(1 1 1) SrLa2O4 surface [Fd-3m, No. 227]; r²SCAN; surface energy σ: 1.04 J/m^2
LiSmCu2P2 [P-3m1, No. 164]; GGA-PBEsol; PBEsol Eg of the non-f bands at the Hubbard-I valence: 0.0 eV
Zn8AsP7Se8S16 [Cm, No. 8]; r2SCAN+D4; atomic volume: 21.2 Å^3/atom
(1 1 1) SnTe5 surface [C2, No. 5]; r²SCAN; surface energy σ: 0.15 J/m^2
MAX-phase Mo2GaC, neutral C vacancy, C-rich; r²SCAN; formation energy: 0.18 eV
CdSiAsP [Cc, No. 9]; r2SCAN+D4; bulk modulus B0: 78 GPa
Ba2PrSbO6 [R-3, No. 148], U: 5, valence: 3, element: Pr; r2SCAN+U, with Pr³⁺ and U = 5 eV; r2SCAN+U energy of the highest occupied 4f state: -0.6 eV; bottom of the unoccupied 4f states (r2SCAN+U): 5.0 eV
(1 0 -1) ZrTa5C6 surface [C2/m, No. 12]; the study of adsorption in HSE06 (starting from r2SCAN's structures); HSE06 ΔE_ads(O): 0.029 eV
Sc2V2O7 [Fd-3m, No. 227]; r2SCAN+U; atomic volume: 10.3 Å^3/atom
Ho6CoTe2 [Amm2, No. 38]; r²SCAN; ΔHf: -0.73 eV per atom
IrZnIn [P42/mmc]; r²SCAN; atomic volume: 19.2 Å^3/atom
(0 0 1) scheelite lutetium orthovanadate surface; r2SCAN+rVV10; E_vac − E_CBM (semilocal DFT): 4.80 eV; semilocal ionization energy: 7.74 eV